| compound | case | functional | remark | energy relative to the preferred form with site symmetry -3 [eV] | average distance from Sb to its nearest neighbors [Å] | Sb offset from the regular lattice position [Å] |
|---|---|---|---|---|---|---|
| In2O3:Sb (Ia-3, [Sb] = 9.5×10²⁰ cm⁻³, 3.12% of In sites) | periodic array of neutral dopants, site beside 6 O, at the undoped r2SCAN lattice, lowest competing form, site symmetry -3 | r²SCAN | not checked against measurements | 0.020 | 2.162 | 0.00 |